{"formula": "Pb2CrI6 (lead chromium iodide)", "sg": "P-1", "xc": "r2SCAN+rVV10", "density ρ [g/cm^3]": 5.75, "energy relative to competing phases [meV/atom]": 21, "atomization energy per atom [eV atom⁻¹]": 2.74}
{"formula": "CaCu3Ru4O12 (calcium copper ruthenium oxide)", "sg": "Im-3", "xc": "DFT-r2SCAN", "density ρ [g/cm^3]": 6.75, "energy relative to competing phases [meV/atom]": 2, "atomization energy per atom [eV atom⁻¹]": 4.93, "density of states at the Fermi level [per eV per atom]": 0.31}